Calculated properties

formula; symmetry; system; functional; remark; initial-state Hf 4f binding-energy shift from the perfect crystal (one atom 1.3 Å from the defect's centre) [eV]; initial-state Hf 4f binding-energy shift from the perfect crystal (one atom 2.8 Å from the defect's centre) [eV]; initial-state Hf 4f binding-energy shift from the perfect crystal (one atom 3.5 Å from the defect's centre) [eV]
hafnium(IV) silicate; I41/amd; oxygen divacancy (V_O–V_O), charge state -2; r²SCAN; "such values missed their lab check, which had only other elements; the frozen core may make Hf's shifts 10 to 20% too large"; -1.94; -0.41; -1.29